| compound | space group | theory | heat of formation [eV atom⁻¹] |
|---|---|---|---|
| F₇FeKMn | Imma | r2SCAN+U | -2.82 |
| Pt₂RbSe₃ | R3̄m | PBE | -0.66 |
| CaMnNaO₄ | Fdd2 | r2SCAN | -2.28 |
| K3LiBe2F8 | P-3m1 | r2SCAN | -3.33 |
| Au₆Cd₁₁Sr₂ | R3̄m | r2SCAN | -0.31 |
| BiLaNi₂O₆ | R3 | r2SCAN | -1.82 |
| AgGeSm | P6₃mc | PBE | -0.63 |
| Mn₂N | P4/nmm | r2SCAN | -0.49 |